Simulation summary

r2SCAN ΔSCF predicts that an O atom (neighbours Ga at 1.79 Å (which has 4 O), Ga at 1.95 Å (4 O), Zn at 1.99 Å (4 O); 2.53 Å from the defect) at an O vacancy holding one H (charge -1; as H on metal; the missing O was bonded to 3 Ga; nearest metals Ga at 1.5 Å, Ga at 2.0 Å, Zn at 2.7 Å, Ga at 2.8 Å and Zn at 3.4 Å) in gallium zinc oxide (amorphous, 2 Ga per 1 Zn) (remark: not checked against measurements; a learned potential made the glass; metals trap two of the electrons; without the cell's charged background, about 0.2 eV higher per unit of positive charge) has an O 1s core-level binding energy shift relative to the O average in the defect-free film of -0.72 eV.

r2SCAN meta-GGA predicts that V_O+2H near the interface of a-HfO₂ on a-SiO₂ (model 2) (a-HfO₂ side of interface 1, d = 1.0 Å) (remark: one site in one model; not checked against measurements) has an Eb relative to 2 free H atoms (positive if bound), at fixed charge q = +1 of 4.17 eV, an Eb relative to 2 free H atoms (positive if bound), at fixed charge q = 0 of 6.37 eV and a −ΔE for the capture of 2 free H atoms, EF at the CBM of a-HfO₂ of 6.37 eV.

r2SCAN meta-GGA gives O₂Si [#136] (rutile-type structure, uniaxial tension along [001], other stresses relaxed) a relative change in volume ΔV/V0 under 15% tensile strain of 6.9 %.

r2SCAN+rVV10//rev-vdW-DF2 gives the reaction 5 MoO2Br2(g) + 18 SiH3N(CH3)2(g) → Mo5Si3(s) + 18 CH3NCH2(g) + 5 SiBr2(g) + 10 SiO(g) + 36 H2(g) (remark: this method missed its lab check, putting depositions too far uphill) an E_elec(products) − E_elec(reactants) of 45.75 eV, a Gibbs free energy of reaction at 200 °C and 1 bar partial pressure of each gas of 12.60 eV, a Gibbs free energy of reaction at 300 °C and 1 bar partial pressure of each gas of 6.68 eV and a Gibbs free energy of reaction at 400 °C and 1 bar partial pressure of each gas of 0.73 eV.

r2SCAN meta-GGA predicts that a Ga atom (bonded to 6 O; to 5 O without the defect; 2.52 Å from the defect) at an O vacancy holding two H (charge +2; as one H on metal and a hydroxyl; the missing O was bonded to 1 In and 2 Ga; nearest metals Ga at 1.8 Å, Ga at 2.0 Å, In at 2.6 Å, In at 3.3 Å and In at 3.3 Å) in indium gallium oxide (amorphous, 2 In per 1 Ga) (remark: such values missed their lab check; a learned potential made the glass; includes a lasting rearrangement of the glass) has a C_Q (e²qQ/h) of ⁷¹Ga of 24.0 MHz and a quadrupolar asymmetry of 0.19.

r2SCAN meta-GGA predicts that an O atom (bonded to 1 Ga and 3 Zn; 3.66 Å from the defect) at interstitial H (charge +1; as a hydroxyl; nearest metals Zn at 2.2 Å, Ga at 2.5 Å, Zn at 2.5 Å, Zn at 2.9 Å and Ga at 3.0 Å) in gallium zinc oxide (amorphous, 1 Ga per 2 Zn) (remark: not checked against measurements; a learned potential made the glass; without the cell's charged background, about 0.2 eV higher per unit of positive charge; with the core hole its sign may differ) has an O 1s BE shift (initial state only) vs. mean O BE of the defect-free film of 0.72 eV and an O 1s binding energy shift in the initial-state approximation, relative to the same atom without the defect of 0.68 eV.

ωB97M-V/SMD//B3LYP-D4 predicts that the first transition state in the aqueous cleavage of the Si-O bond of Si(NH2)2(OH)-OSiH3 (a cluster model of silicon oxynitride) by two HF (3 further explicit waters, etchant at 1 mol/L, its parts already together, associative path; at this point: Si-F forms and H transfer) has a Si–O(leaving group) Wiberg bond index of 0.75, an IAO-derived charge of the silicon center of 1.86 e, an IAO charge on the leaving O of -1.01 e and a Wiberg bond index (WBI) for the incipient Si–F bond of 0.14.

ωB97M-V/SMD//B3LYP-D4 predicts that the reaction of H₃O⁺(aq) with the SiO₂ model cluster Si(OSiH₃)F₂-OSiH₃ that hydrolyzes the Si–O bond (2 extra explicit H2O, [etchant] = 1 M, associative pathway) (remark: this method missed its lab check; a lower path may exist; probably too high, as the hydronium must stay beside the bond) has a gas-phase electronic energy component of the Gibbs free energy of activation at 25 °C of 23.4 kJ mol⁻¹, a ΔΔG‡_solv (continuum model, 25 °C) of 2.9 kJ mol⁻¹, a contribution of the zero-point energy change to the free energy of activation at 25 °C of 4.2 kJ mol⁻¹, a ΔH_therm contribution to ΔG‡(25 °C) of -1.0 kJ mol⁻¹ and an entropic contribution (−TΔS‡) to the Gibbs free energy of activation at 25 °C of 54.2 kJ mol⁻¹.

r2SCAN-D4//ωB97X-D3(BJ) predicts that the reactant complex (RC) of RuOF₄ + CH₃CH(CH₃)OH → RuO(CH₃CH(CH₃)O)F₃ + HF, a gas-phase protolysis (multiplicity = 1) (remark: not checked against measurements) has an enthalpy relative to the separated reactants at 298 K of -67.8 kJ mol⁻¹.

r2SCAN-D4//ωB97X-D3(BJ) gives the gas-phase ion-pair formation e⁻ + Ti(OMe)4(OMe2) → Ti(OMe)4⁻ + Me2O⁺ + e⁻ (remark: not checked against measurements) a minimum energy thermochemically required for the reaction at 0 K of 9.79 eV.

HSE06 hybrid DFT predicts that bismuth–nitrogen-vacancy complex, with bismuth on the boron sublattice, in a free-standing hexagonal BN monolayer has a favoured charge state q for EF in the middle of the gap of 0.00 e, a q_max (stable charge states) of 1 e and a lower limit of the stable charge-state range of -1 e.

r2SCAN with HSE06 band edges predicts that substitutional Li on the Al site in ordered In₀.₂₅Al₀.₇₅P [#215] (ordered alloy, under the most favorable growth conditions for the defect, Δμ_Li = -1.19 eV and Δμ_Al = -1.38 eV relative to the elemental phases) (remark: not checked against measurements) has a defect formation energy ΔHD,q (q = +3, EF = EV) of 2.27 eV, a defect formation energy ΔHD,q (q = +2, EF = EV) of 2.33 eV, a defect formation energy ΔHD,q (q = +1, EF = EV) of 2.76 eV, a defect formation energy ΔHD,q (q = 0, EF = EV) of 2.60 eV, a defect formation energy ΔHD,q (q = -2, EF = EV) of 4.14 eV and a defect formation energy at mid-gap of 1.74 eV.

rev-vdW-DF2 gives the reaction NH3* → NH2* + H* on Ru(10-15) precovered with 1.8 PhEt per nm² (1.69 nm² cell, PhEt: ethylbenzene) (remark: not checked against measurements) an energy change of the surface reaction, each species adsorbed on its own of -0.76 eV.

PBEsol on HSE06 geometries gives the Mg-W pair (Mg_Hf–W_Hf) in ordered Hf₀.₅Zr₀.₅O₂ [#7] (polar orthorhombic phase, Hf and Zr on alternating (001) planes, -2 charge state, spin S = 1, ≈C1 symmetry) an integrated spin density summed over all Hf sites of 0.04 electrons, an integrated spin density summed over all Mg sites of 0.00 electrons, an integrated spin density summed over all O sites of 0.47 electrons, an integrated spin density summed over all W sites of 1.37 electrons and an integrated spin density summed over all Zr sites of 0.11 electrons.

HSE06 hybrid DFT predicts that the Cl-vacancy pair (Cl_O–Vac_O) in cuprite (Cu₂O) (ground-state structure at each charge state q) (remark: the supercell may bias an open shell's anisotropy; a charge isn't stable at this strain; not checked against measurements) has a change in defect formation energy at -1.5% volumetric strain under hydrostatic deformation, charge state 0 of -91 meV, a change in defect formation energy at +1.5% volumetric strain under hydrostatic deformation, charge state 0 of 66 meV, a change in defect formation energy at -2% biaxial strain in the (001) plane, most favorable orientation, charge state 0 of -79 meV, a change in defect formation energy at +2% biaxial strain in the (001) plane, most favorable orientation, charge state 0 of 8 meV, a ΔE_form (-1% strain, uniaxial stress ∥ [110], q = 0, most stable orientation) of -51 meV and a ΔE_form (+1% strain, uniaxial stress ∥ [110], q = 0, most stable orientation) of -42 meV.

r2SCAN molecular dynamics predicts that the recoil ejection of F from the surface of clean Mo(110) + 7.2 F/nm² (primary knock-on atom F in the topmost position, 3 F–Mo bonds to the slab, directed along the normal toward vacuum, 0.84 nm² cell, 0 K) (remark: not checked against measurements) has an estimated outward translational energy of the desorbed F atom after a recoil of 7.853 eV of 2.35 eV.